Calculated properties

## CaCu$_{2}$SiO$_{4}$ (space group I-42m)
HSE06 results
remark: doubtful: it relaxed to a cell whose proportions differ from the given one's by over 8%
effective mass of electrons: 0.40 m_e

## PbSbNO$_{2}$ (space group Ima2)
LDA results
remark: doubtful: the gap is so narrow that the bands may be inverted
effective mass of electrons: 2.22 m_e

## BaAl$_{2}$PbO$_{6}$ (space group R-3)
r²SCAN+rVV10 results
effective mass of electrons: 0.49 m_e

## GaAl$_{5}$N$_{5}$As (space group R3)
PBEsol results
effective mass of electrons: 0.22 m_e